{"formula": "V2TaSn", "sg": "Cmcm", "xc": "r²SCAN", "remark": "without LO-TO splitting", "highest-frequency Γ mode without LO–TO splitting [1/cm]": 285}
{"formula": "Li5NBr2", "sg": "Immm, no. 71", "case": "under +1.12% shear between [010] and [100]", "xc": "r²SCAN", "remark": "without LO-TO splitting", "highest-frequency Γ mode without LO–TO splitting [1/cm]": 654}
{"formula": "B5N2As2Sb", "sg": "R3m, no. 160", "xc": "PBEsol", "remark": "without LO-TO splitting", "highest-frequency Γ mode without LO–TO splitting [1/cm]": 977}
{"formula": "BaMgB2O5", "sg": "C2, no. 5", "xc": "SevenNet-0+D3(BJ) (machine-learned potential)", "remark": "without LO-TO splitting", "highest-frequency Γ mode without LO–TO splitting [1/cm]": 1320}
{"formula": "NaIrTe2", "sg": "P-3m1", "xc": "PBEsol", "remark": "without LO-TO splitting", "highest-frequency Γ mode without LO–TO splitting [1/cm]": 186}
{"formula": "Ca4N2ClI", "sg": "P-6m2", "xc": "HSE06", "remark": "without LO-TO splitting", "highest-frequency Γ mode without LO–TO splitting [1/cm]": 497}
{"formula": "PbCl4", "sg": "C2/c, no. 15", "case": "under 4.5 GPa", "xc": "MACE-MPA-0+D3(BJ) (machine-learned potential)", "remark": "without LO-TO splitting", "highest-frequency Γ mode without LO–TO splitting [1/cm]": 323}
{"formula": "ordered Ba0.8Ca0.2Te", "sg": "I4/mmm, no. 139", "case": "(110) biaxial strain, ε∥ = +2.4%, ε⊥ = 0", "xc": "PBE0", "remark": "without LO-TO splitting", "highest-frequency Γ mode without LO–TO splitting [1/cm]": 151}